Crystal, Space group, System, Theory, Remark, Result
Hf2Zr2NbN5(110), No. 107, film thickness 6.7 Å, HSE03, -, average DOS within approximately ±0.2 eV of the Fermi level 0.221 states/eV per atom
Zr3C, -, "(11-20)-oriented film, thickness t ≈ 8 Å", LDA, -, average DOS within approximately ±0.2 eV of the Fermi level 1.016 states/eV per atom
TaPd2, No. 71, -, r²SCAN+SOC, -, average DOS within approximately ±0.2 eV of the Fermi level 0.559 states/eV per atom; Fermi velocity averaged over the Fermi surface 5.247 10⁵ m/s
V3C, No. 59, -, r²SCAN+D3(BJ), -, average DOS within approximately ±0.2 eV of the Fermi level 0.544 states/eV per atom
Zr2VCo3(10-10), No. 194, film thickness 13.0 Å, r2SCAN, -, average DOS within approximately ±0.2 eV of the Fermi level 1.071 states/eV per atom
Ca2GaAl2(010), No. 12, film thickness 8.9 Å, PBEsol, -, average DOS within approximately ±0.2 eV of the Fermi level 0.634 states/eV per atom
Ca2YZn3, P4/mmm, "(110) surface, 10.1 Å film", SCAN+rVV10, -, average DOS within approximately ±0.2 eV of the Fermi level 0.680 states/eV per atom
Hf3Te2, I4/mmm, "sheet, 2 layers", r²SCAN+rVV10, -, average DOS within approximately ±0.2 eV of the Fermi level 0.392 states/eV per atom
Ru4Co, -, "(0001)-oriented film, ~11 Å thick ({111} of the parent cubic lattice), outermost Ru replaced by Ir", HISS, -, average DOS within approximately ±0.2 eV of the Fermi level 0.474 states/eV per atom; electron spin polarization in an energy window around E_F 4.64 %; maximum site-projected spin moment 2.071 μB
Mg4AgIn5, -, "(110)-oriented film, t ≈ 9 Å, outermost In atoms replaced with Cd", HISS, doubtful, average DOS within approximately ±0.2 eV of the Fermi level 0.362 states/eV per atom
Y3Ru2Au, No. 123, -, MS0, -, average DOS within approximately ±0.2 eV of the Fermi level 0.515 states/eV per atom
Pd2NiAu(10-10), No. 166, film thickness 5.6 Å, r2SCAN, -, average DOS within approximately ±0.2 eV of the Fermi level 0.665 states/eV per atom; electron spin polarization in an energy window around E_F -52.45 %; maximum site-projected spin moment 1.269 μB